According to GGA-PBEsol, the band of the rock of CH3 bonded to Si (mixed with the antisymmetric Si-C stretch of CH3 bonded to Si; the 2nd highest in wavenumber of 3 such; 2 modes per cell) at the reacting site before the step O-SiMe3* + InMe3 → O-InMe2* + SiMe4 (earlier: SiMe3(NMe2) binds at O-H and loses NMe2 as HNMe2) on hydroxylated (101) face of α-cristobalite SiO2 with 4.9 OH nm⁻² present as single silanols (cell area 1.6 nm²) (remark: not checked against measurements; rough, from few k-points) has an I_IR per cell (in-plane, x + y) of 97 km/mol.
According to GGA-PBEsol, the band of the bend of SiH bonded to three Si (2 modes per cell) beside the reacting site before the step Si2H6(g) → SiH3* + SiH3* (at two bonded surface atoms (bare Si and bare Ge)) on H-terminated Si(110) (apart from the reaction site) (cell area 1.3 nm²) (remark: not checked against measurements) has an IR intensity per cell from the dynamic dipole normal to the surface of 0.8 km/mol.
According to GGA-PBEsol, the band of the umbrella of SiH3 bonded to O (mixed with the antisymmetric deformation of SiH3 bonded to O; one mode per cell) at the reacting site before the step O-SiH3* + H2O → O-SiH2(OH)* + H2 (earlier: SiH3(NiPr2) binds at O-H and loses NiPr2 as HNiPr2) on InGaZnO4 (amorphous, surface OH: 6.9 nm⁻²) (cell area 1.2 nm²) (remark: not checked against measurements; one small patch, and a learned potential made the glass; rough, from few k-points) has an I_IR per cell (in-plane, x + y) of 160 km/mol.
According to GGA-PBEsol, the band of the Si-H stretch of SiH bonded to Ge and two Si (one mode per cell) at the reacting site before the step H* + H* → H2(g) (at the two atoms of one dimer (Si-H and Si-H)) on otherwise clean Si0.75Ge0.25(001)-2×1 (cell area 2.4 nm²) (remark: not checked against measurements; rough, from few k-points) has an I_IR per cell (in-plane, x + y) of 16 km/mol.
At the rev-vdW-DF2 level, the band of the Mo-Cl stretch of Cl bonded to Mo (mixed with the Ru-O stretch of O bonded to Mo and Ru; one mode per cell) at the reacting site before the step MoO2Cl* → MoO2* + Cl* (earlier: MoO2Cl2 dissociates at its bond to Cl) on clean Ru(0001) surface (cell area 1.0 nm²) (remark: not checked against measurements) shows an IR intensity per cell from the dynamic dipole normal to the surface of 11 km/mol.
According to rev-vdW-DF2, the band of the O-H stretch of weakly hydrogen-bonded OH bonded to two Hf (the lower in wavenumber of 2 such; one mode per cell) at the reacting site before the step O-HfCl3* + H2O → O-HfCl2(OH)* + HCl (earlier: HfCl4 binds at O-H and loses Cl as HCl) on amorphous HfO2 with 6.7 OH per nm² (1.2 nm² cell) (remark: not checked against measurements; one small patch, and a learned potential made the glass) has an IR intensity per cell from the dynamic dipole normal to the surface of 89 km/mol.
At the rev-vdW-DF2 level, the band of the antisymmetric Si-C stretch of CH3 bonded to Si (mixed with the rock of CH3 bonded to Si; 2 modes per cell) at the reacting site after the step SiMe3(NMe2) → SiMe3* + NMe2* on clean Al(111) surface (cell area 1.1 nm²) (remark: not checked against measurements; the product may have lower forms) shows an IR intensity per cell from the dynamic dipole normal to the surface of 0.0 km/mol.
At the GGA-PBEsol level, the band of the bend of SiH bonded to three Mo (the lower in wavenumber of 2 such; one mode per cell) at the reacting site before the step Cl* + SiH3* → SiH3Cl (earlier: SiH3Cl dissociates at its bond to Cl) on clean Mo(110) surface (cell area 1.1 nm²) (remark: not checked against measurements) shows an IR intensity per cell from the dynamic dipole normal to the surface of 3.0 km/mol.
According to GGA-PBEsol, the band of the symmetric N-H stretch of NH2 bonded to Hf (2 modes per cell) at the reacting site after the step N-Hf(NH2)(NEtMe)2* + NH3 → N-Hf(NH2)2(NEtMe)* + HNEtMe (earlier: Hf(NEtMe)4 binds at N-H and loses NEtMe as HNEtMe, then NH3 replaces the grafted group's NEtMe with NH2, releasing HNEtMe) on β-phase Si3N4 (0001) surface with areal densities of 6.0 NH2/nm² and 6.0 NH/nm² (cell area 1.5 nm²) (remark: not checked against measurements; the product may have lower forms) has an IR intensity per cell from the dynamic dipole normal to the surface of 3.8 km/mol.
At the rev-vdW-DF2 level, the band of the Mo-O stretch of O bonded to two Al and Mo (mixed with the skeletal bend at Al bonded to six O; one mode per cell) at the reacting site after the step MoF6 → MoF5* + F* on bare α-Al2O3(0001) (1.4 nm² cell) (remark: not checked against measurements; the product may have lower forms) shows an IR intensity per cell from the dynamic dipole normal to the surface of 17 km/mol.
According to rev-vdW-DF2, the band of the up-and-down vibration of H bonded to three Ir (one mode per cell) at the reacting site before the step NMe2* + H* → HNMe2 (earlier: HNMe2 dissociates at a bond to H) on clean Ir(111) surface (cell area 1.0 nm²) (remark: not checked against measurements) has an IR intensity per cell from the dynamic dipole normal to the surface of 0.1 km/mol.
According to rev-vdW-DF2, the band of the rock of CH3 bonded to Si (the 2nd highest in wavenumber of 4 such; 2 modes per cell) at the reacting site after the step SiMe3(NMe2) → SiMe3* + NMe2* on adsorbate-free InP(110) (cell area 1.5 nm²) (remark: not checked against measurements; the product may have lower forms) has an IR intensity per cell from the dynamic dipole normal to the surface of 40 km/mol.
According to GGA-PBEsol, the band of the symmetric Ti-O stretch of O bonded to three Ti (the higher in wavenumber of 2 such; one mode per cell) on TiN(111), with a full layer of O in the places of the next N (cell area 0.9 nm²) (remark: not checked against measurements; an idealized termination) has an IR intensity per cell from the dynamic dipole normal to the surface of 120 km/mol.
At the GGA-PBEsol level, the band of the antisymmetric C-H stretch of CH3 bonded to Si (2 modes per cell) at the reacting site after the step SiH3CH3(g) → SiH2CH3* + H* (at the two atoms of one dimer (bare Ge and bare Ge)) on pristine Ge(001)(2×1) (cell area 2.6 nm²) (remark: not checked against measurements; the product may have lower forms) shows an IR intensity per cell from the dynamic dipole normal to the surface of 1.3 km/mol.
According to GGA-PBEsol, the band of the bend of NH bonded to three Al (the highest in wavenumber of 3 such; one mode per cell) at the reacting site after the step N-H* + N-Hf(NH2)3* → (N)2Hf(NH2)2* + NH3 (earlier: HfCl4 binds at N-H and loses Cl as HCl, then NH3 replaces the grafted group's Cl with NH2, releasing HCl (three times)) on (NH2 + H)/AlN(10-10) at full coverage (one NH2 atop each surface Al, one H atop each surface N) (cell area 0.9 nm²) (remark: not checked against measurements; the product may have lower forms; rough, from few k-points) has an I_IR per cell (in-plane, x + y) of 53 km/mol.
At the r2SCAN+rVV10 level, the band of the bend of OH bonded to three La (the 3rd highest in wavenumber of 4 such; 3 modes per cell) at the reacting site after the step O-H* + O-HfCl3* → (O)2HfCl2* + HCl (earlier: HfCl4 binds at O-H and loses Cl as HCl) on La2O3(0001) (hexagonal, hydroxylated, 10.0 OH/nm²) (cell area 1.2 nm²) (remark: not checked against measurements; one of several forms of this termination; the product may have lower forms; less sure, as it couples to atoms that were held) shows an IR intensity per cell from the dynamic dipole normal to the surface of 0.7 km/mol.